Simulation summary

When a Ta interstitial in 4H-carborundum (spin magnetic moments of 1 and 0 μB in charge states 0 and -1, respectively) is calculated with r2SCAN (remark: such energies were too low in their lab check), the vertical photoionization energy (electron release from charge -1) is 0.63 eV and the vertical emission energy if radiative (hole capture at charge -1) is 1.97 eV. When a Ru interstitial in monoclinic hafnium(IV) oxide (spin state with total moment 0 μB for defect charge 0 and 1 μB for defect charge -1, metastable form of the defect at charge -1) is calculated with HSE06 (remark: one charge is never the lowest (negative U); such energies were too low in their lab check), the vertical photoionization energy (electron release from charge -1) is 0.85 eV. We ran r2SCAN on a vacancy of N in β-Si3N4 (space group P63/m) (on the N site with 3 Si neighbours at a mean 1.74 Å, net spin 1 μB at charge -2 and 0 μB at charge -3) (remark: a lower electronic state was found; such energies were too low in their lab check) and found that its vertical photoionization energy (electron release from charge -3) is 1.17 eV and its vertical emission energy if radiative (hole capture at charge -3) is 3.82 eV. When a N-on-O substitution in InGaZnO4 (indium gallium zinc oxide) (space group No. 10) (cation-ordered structure, O site coordinated by 2 Ga + 2 Zn, average distance 1.99 Å, total magnetic moment 1 μB for q = +2 and 2 μB for q = +1, metastable configuration for q = +1) is calculated with r2SCAN (remark: one charge is never the lowest (negative U); a lower electronic state was found; one charge would lose its carrier to a band; such energies were too low in their lab check), the vertical photoionization energy (electron release from charge +1) is 0.52 eV and the vertical emission energy if radiative (hole capture at charge +1) is 1.27 eV. We ran r2SCAN on an Ir interstitial in α-aluminum(III) oxide (spin magnetic moments of 0 and 1 μB in charge states -1 and -2, respectively) (remark: the same atoms are lower as another defect; such energies were too low in their lab check) and found that its vertical photoionization energy (electron release from charge -2) is 3.55 eV and its vertical emission energy if radiative (hole capture at charge -2) is 3.60 eV. We ran HSE06 on a S-on-O substitution in m-zirconium(IV) oxide (on O bonded to 3 Zr at 2.09 Å on average, magnetization 1 μB per cell at charge +5 and 0 μB per cell at charge +4, not the lowest-energy form at charge +4) (remark: it has rearranged away from the named sites; one charge is never the lowest (negative U); an unsure charge correction; the host also self-traps holes; such energies were too low in their lab check) and found that its vertical photoionization energy (hole release from charge +5) is 1.76 eV. We ran HSE06 on Ag on Si's site next to interstitial H in diamond cubic Si (space group Fd-3m) (net spin 1 μB at charge -1 and 0 μB at charge -2) (remark: one charge would lose its carrier to a band; this level is far from its measurements; such energies were too low in their lab check) and found that its vertical photoionization energy (electron release from charge -2) is 0.11 eV and its vertical emission energy if radiative (hole capture at charge -2) is 1.03 eV. We ran HSE06 on an Ag-on-Ga substitution in β-gallium sesquioxide (space group No. 12) (6-coordinate Ga site, mean Ga–O bond length 2.00 Å, spin-only moments 0 μB (charge +2) and 1 μB (charge +1)) (remark: the host also self-traps holes; such energies were too low in their lab check) and found that its vertical photoionization energy (hole release from charge +2) is 1.33 eV. When an Ir interstitial in zinc blende gallium monoarsenide (space group No. 216) (spin magnetic moments of 1 and 0 μB in charge states 0 and -1, respectively) is calculated with HSE06 (remark: such energies were too low in their lab check), the vertical photoionization energy (electron release from charge -1) is 0.49 eV, the vertical emission energy if radiative (hole capture at charge -1) is 0.86 eV and the vertical photoionization energy (hole release from charge 0) is 1.33 eV. When a F interstitial in zinc blende Si0.5Ge0.5 (chemically ordered alloy, total spin moment of 0 μ_B in the +1 charge state and 1 μ_B in the 0 charge state) is calculated with HISS (remark: the same atoms are lower as another defect; one charge is never the lowest (negative U); such values missed their lab check), the vertical photoionization energy (electron release from charge 0) is 0.63 eV and the vertical emission energy if radiative (hole capture at charge 0) is 0.72 eV. When a C-on-Si substitution in quartz (silicon(IV) oxide) (space group No. 154) (spin magnetic moments of 1 and 0 μB in charge states -1 and -2, respectively) is calculated with r2SCAN (remark: it has rearranged away from the named sites; one charge is never the lowest (negative U); the same atoms are lower as another defect; a lower electronic state was found; such energies were too low in their lab check), the vertical photoionization energy (electron release from charge -2) is 2.24 eV and the vertical emission energy if radiative (hole capture at charge -2) is 4.37 eV. When substitutional Mo in diamond-cubic germanium (space group No. 227) (spin magnetic moments of 2 and 1 μB in charge states 0 and -1, respectively) is calculated with HISS (remark: the spin is unsure; such values missed their lab check), the vertical photoionization energy (electron release from charge -1) is 0.16 eV, the vertical emission energy if radiative (hole capture at charge -1) is 0.90 eV and the vertical photoionization energy (hole release from charge 0) is 1.03 eV.